DFT results

Calculations on AlCa2Ga3 in Cm with PBEsol yield an elastic Debye temperature θ_D of 354.9 K.
With PBEsol, we obtain for CGe8Si3 in P3m1 an elastic Debye temperature θ_D of 388.1 K.
With PBEsol, we obtain for AgS2Sc in P-42_1m an elastic Debye temperature θ_D of 348.6 K.
With PBEsol, we obtain for As2In5N3 in C2 an elastic Debye temperature θ_D of 295.1 K.
Calculations on AlSr3 in P4/mmm with PBEsol yield an elastic Debye temperature θ_D of 189.0 K.
With PBEsol, we obtain for AlGa2InSb4 in I-4 an elastic Debye temperature θ_D of 242.8 K.
With PBEsol, we obtain for Na3O6ScY2 in C2/m an elastic Debye temperature θ_D of 535.6 K.
Calculations on anti-NiAs-type NNb with r2SCAN yield an elastic Debye temperature θ_D of 758.1 K. Experiment gives NNb (phase not stated) a Debye temperature of 309 K.
With HSE06, we obtain for AgAl2AuLa8 in I4/mmm an elastic Debye temperature θ_D of 193.1 K.
Calculations on Sr3Ca3As4P2 in P-62m with PBEsol yield an elastic Debye temperature θ_D of 298.6 K.
Calculations on GeSi2 in I-4m2 with r2SCAN yield an elastic Debye temperature θ_D of 525.5 K.
With PBEsol, we obtain for Cl4CsLi2Rb in Amm2 an elastic Debye temperature θ_D of 200.3 K.
With PBEsol, we obtain for CaInLaGa in F-43m an elastic Debye temperature θ_D of 239.2 K.
With r2SCAN, we obtain for Ge3O8Sn in C2/m an elastic Debye temperature θ_D of 692.4 K.
Calculations on Br6LiNaSn2 in R3 with HSE06 yield an elastic Debye temperature θ_D of 107.7 K.
With LDA, we obtain for PbS2Se2Si in C2 (remark: doubtful: it relaxed to a cell whose proportions differ from the given one's by over 8%) an elastic Debye temperature θ_D of 173.7 K.
With HSE12s, we obtain for AgNiSc2 in P4/mmm an elastic Debye temperature θ_D of 321.1 K.
Calculations on AgI4Li2Na in I-42m with PBEsol yield an elastic Debye temperature θ_D of 98.51 K.
Calculations on Ti5Te in C2/m with PBEsol yield an elastic Debye temperature θ_D of 386.3 K.
Calculations on Al3Bi2InP2 in Amm2 with PBEsol yield an elastic Debye temperature θ_D of 251.1 K.
With PBEsol, we obtain for Al4Au5Ca2Pt in Cmmm an elastic Debye temperature θ_D of 264.1 K.
Calculations on Cs2HgP2Rb2 in R-3m with PBEsol yield an elastic Debye temperature θ_D of 127.2 K.
With PET-MAD-S 1.6 (machine-learned potential), we obtain for AlGaSb2 in I-42d an elastic Debye temperature θ_D of 253.9 K.
Calculations on Cd4SSe2Te in P-4m2 with PBEsol+D3(BJ)-ATM yield an elastic Debye temperature θ_D of 176.8 K.
Calculations on HfPtRhZn in I-4m2 with PBEsol yield an elastic Debye temperature θ_D of 304.8 K.
Calculations on B3InP2Sb2 in C2 with PBEsol yield an elastic Debye temperature θ_D of 452.9 K.
Calculations on Br6PbSnTl2 in R3 with PBEsol yield an elastic Debye temperature θ_D of 89.36 K.
Calculations on Cu2Ta in I4/mmm with PBEsol yield an elastic Debye temperature θ_D of 294.7 K.
Calculations on Al3As2InN2 in P3m1 with HSE06 yield an elastic Debye temperature θ_D of 407.0 K.
With PBEsol, we obtain for F5LiTl4 in I4/m an elastic Debye temperature θ_D of 150.7 K.
Calculations on Ge3CO8 in C2 with r2SCAN yield an elastic Debye temperature θ_D of 326.1 K.
Calculations on AlScZr2 in I-4m2 with PBEsol yield an elastic Debye temperature θ_D of 379.3 K.